First-principles data

Task: estimate the BEEF-vdW result for Ru$_2$W$_2$Ta (I4/mmm).
Answer: density of states N(E) averaged over approximately E$_F$ ± 0.2 eV 1.160 states/eV per atom

Task: estimate the PBEsol result for MnRh (R$\bar{3}$m) (remark: not the ground state; doubtful).
Answer: density of states N(E) averaged over approximately E$_F$ ± 0.2 eV 1.195 states/eV per atom and Fermi-surface average of v$_F$ 3.644 10⁵ m/s

Q: What does PBEsol give for TiMo$_2$Si$_3$ (Amm2)?
A: The density of states N(E) averaged over approximately E$_F$ ± 0.2 eV is 0.162 states/eV per atom.

Task: estimate the r2SCAN+rVV10 result for Nb$_2$S (P4/nmm) (+1% uniaxial strain along [110]).
Answer: density of states N(E) averaged over approximately E$_F$ ± 0.2 eV 0.622 states/eV per atom, E(ε) − E(0) 1.429 meV atom⁻¹ and uniaxial normal stress (compression negative) 2.680 GPa

Q: What does PBEsol give for RhV (P2/m) (+2% biaxial strain in the (001) plane, other dimensions held)?
A: The density of states N(E) averaged over approximately E$_F$ ± 0.2 eV is 0.784 states/eV per atom, the E(ε) − E(0) is 18.68 meV atom⁻¹ and the direction-averaged in-plane stress σ$_{ip}$ (positive for tension) is 10.65 GPa.

Task: estimate the AM05 result for PtMn$_2$Ge (P4/mmm).
Answer: density of states N(E) averaged over approximately E$_F$ ± 0.2 eV 0.756 states/eV per atom, Fermi-surface average of v$_F$ 2.642 10⁵ m/s, spin polarization P close to the Fermi level -3.69 % and largest on-site spin moment 2.529 μB

Task: estimate the PBEsol result for ZnCo$_4$La$_2$Ge$_3$ (P$\bar{4}$m2).
Answer: density of states N(E) averaged over approximately E$_F$ ± 0.2 eV 0.933 states/eV per atom, G$_{Hill}$ 37.99 GPa, VRH Young's modulus 103.9 GPa, elastic stiffness c11 170.5 GPa, elastic stiffness c12 95.87 GPa and elastic stiffness c13 121.3 GPa

Q: What does TM give for TaSi (P$\bar{6}$m2)?
A: The density of states N(E) averaged over approximately E$_F$ ± 0.2 eV is 0.393 states/eV per atom and the Fermi-surface average of v$_F$ is 6.822 10⁵ m/s.

Task: estimate the r2SCAN+SOC result for In$_2$Te (R$\bar{3}$m) (at 4 GPa).
Answer: density of states N(E) averaged over approximately E$_F$ ± 0.2 eV 0.315 states/eV per atom

Task: estimate the r2SCAN result for AlIn$_2$Y$_3$ (P4/mmm).
Answer: density of states N(E) averaged over approximately E$_F$ ± 0.2 eV 0.590 states/eV per atom, direction-averaged Drude plasma frequency 3.526 eV, intraband plasma energy for polarisation parallel to the basal plane 3.904 eV, orientationally averaged ρλ figure of merit 24.58 10⁻¹⁶ Ω m², basal-plane ρλ 21.03 10⁻¹⁶ Ω m² and c-axis resistivity scaling figure of merit (ρ$_{0λ}$) 37.08 10⁻¹⁶ Ω m²

Q: What does HSE06 give for Mo$_4$W$_3$Ta (Pmmm) (on the lattice of TaNb3Mo4)?
A: The density of states N(E) averaged over approximately E$_F$ ± 0.2 eV is 0.419 states/eV per atom.

Q: What does rVV10 give for La$_3$N$_2$ (R$\bar{3}$m) (on the lattice of Y3N2)?
A: The density of states N(E) averaged over approximately E$_F$ ± 0.2 eV is 0.420 states/eV per atom.